Simulation summary

Hf3Si, (111) film, about 7 Å thick / DFT-r2SCAN / average DOS within approximately ±0.2 eV of the Fermi level: 1.135 states/eV per atom
CsRbS$_2$ (space group Imm2), V$_\text{Cs}^{0}$, cell size N$_{atoms}$ = 32 / DFT-PBEsol (remark: doubtful: the moment doesn't fit the electron count, so bands are partly filled on this k-mesh) / total spin moment per cell: 0.695 μ_B / maximum local spin moment: 0.054 μ_B
CaCu$_2$As$_2$(11$\bar{2}$0) (space group P$\bar{3}$m1), d$_{slab}$ = 8.0 Å / DFT-r2SCAN / surface energy σ: 0.8 J m-2
Ba$_2$CdSe$_2$F$_2$ (space group P$\bar{4}$m2), Ba$_\text{i}^{0}$, cell size N$_{atoms}$ = 28 / DFT-PBEsol / calculated widest gap in the density of states around E$_F$: 1.181 eV / calculated ε(lowest unoccupied) − ε(highest occupied): 0.772 eV
Cu3O (space group P-31m) / DFT-r2SCAN / volume: 11 Å³ per atom
Li$_2$BaGeO$_4$ (space group I$\bar{4}$2m) / HISS+SOC / CBM effective mass: 0.47 mₑ
TaNbCo$_4$ (space group P$\bar{6}$m2), V$_\text{Ta}^{0}$, cell size N$_{atoms}$ = 36 / DFT-PBEsol / average DOS within approximately ±0.4 eV of the Fermi level: 1.371 states/eV per atom / DOS spin polarization near E$_F$: -8.18 % / total spin moment per cell: 9.652 μ_B / maximum local spin moment: 0.666 μ_B
Ca3CoRhO6 (space group R-3c), neutral Co vacancy, 44-atom cell / r2SCAN+rVV10 / total spin moment per cell: 14.99 μ_B / maximum local spin moment: 2.937 μ_B
BaCa2P2 (space group P-3m1), (10-11) surface, 10.8 Å film / optB88-vdW / electron affinity (EA): 1.9 eV
calcium tungstate (CaWO$_4$) (space group I4$_1$/amd), (100) face, d$_{slab}$ = 11.0 Å / r2SCAN+rVV10 / valence band maximum below the vacuum level: 7.9 eV
Li$_6$CoO$_4$ (space group P4$_2$/nmc), Na$_\text{Li}$ (site 2 of 2), 1 in every 24 substituted / PBEsol+DMFT / largest screened d-shell local moment in the paramagnetic phase: 2.851 μ_B / highest instantaneous on-site magnetic moment of the d electrons: 2.877 μ_B
Ca2LaIr (space group Pnma), (100) surface, 7.5 Å film / DFT-HSE06 (remark: doubtful: it includes the strain energy of another functional's geometry) / surface energy σ: 0.7 J m-2
Ti4CrGe3 (space group I4/mcm) / DFT-r2SCAN / volume: 15 Å³ per atom
LiRuO$_3$ (space group C2/m) / DFT-HSE06 (remark: doubtful: it includes the strain energy of another functional's geometry) / formation energy from the elements: -1.2 eV atom⁻¹
Rb2K2HgP2 (space group R-3m), Ag substituting for Hg, 1 in 4 / DFT-r2SCAN / total spin moment per cell: 1 μ_B / maximum local spin moment: 0.204 μ_B
RbPb$_2$Br$_5$ (space group I4/mcm), V$_\text{Rb}^{0}$, 32-atom supercell, referenced to the pure elements / DFT-HSE06 (remark: doubtful: it includes the strain energy of another functional's geometry) / ΔE$_f$: 5.3 eV
YMn2Ge2 (space group I4/mmm) / PBEsol+DMFT / largest screened d-shell local moment in the paramagnetic phase: 2.195 μ_B / highest instantaneous on-site magnetic moment of the d electrons: 2.776 μ_B
AlB2-type magnesium diboride, Re$_\text{Mg}$, 1 in every 24 substituted / BEEF-vdW / substitution energy E$_{sub}$: -0.6 eV
MnFe$_3$Ni$_2$(001) (space group C2/m), d$_{slab}$ = 5.2 Å / DFT-PBEsol / average DOS within approximately ±0.2 eV of the Fermi level: 0.935 states/eV per atom / DOS spin polarization near E$_F$: -43.89 % / maximum local spin moment: 3.501 μ_B
Cs$_2$PbCl$_2$IBr (space group Fmm2) / optB88-vdW / ΔE$_{mix}$ vs. I4/mmm Cs$_2$PbCl$_2$Br$_2$ and I4/mmm Cs$_2$PbCl$_2$I$_2$: 3.769 meV atom⁻¹
Y$_3$NbRu$_4$(110) (space group P4/mmm), d$_{slab}$ = 6.9 Å / DFT-r2SCAN / mean NN distance: 2.747 Å / slab thickness between the outermost nuclei: 5.144 Å / closest atom–atom distance: 2.537 Å
Ti$_2$NbCo, thin (110)-oriented layer, ~8 Å thick, indexed on the ordered crystal's axes, outermost Co replaced by Ir / DFT-PBEsol / mean NN distance: 2.603 Å / vertical distance between the top and bottom atoms: 6.584 Å / substituent–host NN distance in the slab: 2.517 Å
LaIrSiP (space group P4/nmm), Si$_\text{Ir}^{0}$, cell size N$_{atoms}$ = 32 / vdW-DF2 / average DOS within approximately ±0.4 eV of the Fermi level: 0.352 states/eV per atom
Pd$_9$AuSn$_2$ (space group P4/mmm), Au$_\text{Sn}^{0}$, 24-atom supercell, referenced to the pure elements / MS1 (remark: doubtful: it includes the strain energy of another functional's geometry) / ΔE$_f$: 1.9 eV
CaHfSb$_2$ (space group R$\bar{3}$m) / DFT (LDA) / average DOS within approximately ±0.4 eV of the Fermi level: 0.258 states/eV per atom
copper(III) fluoride (CuF$_3$), atomically thin sheet / MS1 / electron affinity (EA): 8.2 eV
CaNb3O6 (space group Immm), Cl substituting for O (site 3 of 3), 1 in 24 / DFT-HSE06 / average DOS within approximately ±0.4 eV of the Fermi level: 0.171 states/eV per atom
TaS$_2$H (space group R3m) / LDA (VWN) / calculated bandgap: 1.9 eV
Hf4S5Se3 (space group P3m1), Sc substituting for Hf (site 2 of 4), 1 in 12 / r2SCAN+rVV10 (remark: doubtful) / total spin moment per cell: 0.190 μ_B / maximum local spin moment: 0.031 μ_B
Ag$_2$ZnSiTe$_4$ (space group I$\bar{4}$2m), Ge$_\text{Si}$, 1 in every 5 substituted / DFT-PBEsol / substitution energy E$_{sub}$: 0.0 eV
HfTa4VC4 (space group P2/m), neutral C vacancy (next to 2 Hf, 3 Ta and 1 V), 30-atom cell / r2SCAN+SOC / average DOS within approximately ±0.4 eV of the Fermi level: 0.361 states/eV per atom
Fr$_2$WOCl$_5$(100) (space group I4mm), d$_{slab}$ = 14.3 Å / HISS / calculated bandgap: 0.0 eV